Calculated properties

## LuCoZn in Imma
r2SCAN results
density of states within about 0.2 eV of the Fermi energy: 0.598 states/eV per atom
G<sub>VRH</sub>: 55.11 GPa
VRH-averaged elastic modulus E: 143.2 GPa
polycrystalline Poisson's ratio ν (Hill average): 0.299
longitudinal wave velocity of the polycrystalline aggregate: 4.253 km s⁻¹
transverse acoustic velocity v<sub>T</sub> in polycrystalline form: 2.277 km s⁻¹

## WRu in Pm-3m, No. 221
r2SCAN results
density of states within about 0.2 eV of the Fermi energy: 1.102 states/eV per atom
Fermi-surface average of v<sub>F</sub>: 4.870 10⁵ m/s
spin polarization near E<sub>F</sub>: 32.68 %
maximum site-projected spin moment: 0.756 μB

## Nb<sub>2</sub>W<sub>5</sub> in R-3m, No. 166
r2SCAN results
density of states within about 0.2 eV of the Fermi energy: 0.388 states/eV per atom

## PtSeTe in P-3m1, No. 164, uniaxially strained by -1.5% along [1-100]
vdW-DF-cx results
density of states within about 0.2 eV of the Fermi energy: 0.409 states/eV per atom

## C54-TiSi<sub>2</sub>
AM05 results
density of states within about 0.2 eV of the Fermi energy: 0.372 states/eV per atom

## YNiSiN in P4/nmm, No. 129
TPSS results
density of states within about 0.2 eV of the Fermi energy: 0.378 states/eV per atom

## InBSb<sub>2</sub> in P-4m2, No. 115, uniaxially strained by +2% along [100]
TM results
density of states within about 0.2 eV of the Fermi energy: 0.144 states/eV per atom
total energy per atom referenced to zero strain: 1.212 meV atom⁻¹
applied uniaxial stress (σ > 0 for tension): 0.871 GPa

## Ni<sub>6</sub>AlSi in P4/mmm, No. 123
r²SCAN+SOC results
density of states within about 0.2 eV of the Fermi energy: 0.604 states/eV per atom
maximum site-projected spin moment: 0.230 μB
max. abs. orbital moment on a single atom: 0.015 μB

## Ni5Li in P4/mmm
rev-vdW-DF2 results
density of states within about 0.2 eV of the Fermi energy: 1.400 states/eV per atom
spin polarization near E<sub>F</sub>: -71.36 %
maximum site-projected spin moment: 0.628 μB

## NiCuTe in F-43m, -2% biaxial strain in the (001) plane
PBEsol results
density of states within about 0.2 eV of the Fermi energy: 0.497 states/eV per atom
Fermi-surface average of v<sub>F</sub>: 5.996 10⁵ m/s
total energy per atom referenced to zero strain: 3.992 meV atom⁻¹
average of the two in-plane principal stresses (tension taken as positive): -1.645 GPa

## SrMg<sub>2</sub>InSn in I4mm, No. 107
SCAN results
density of states within about 0.2 eV of the Fermi energy: 0.249 states/eV per atom

## antiperovskite Y<sub>3</sub>SnC, fixed Y<sub>3</sub>PbC cell
PBEsol results
density of states within about 0.2 eV of the Fermi energy: 0.434 states/eV per atom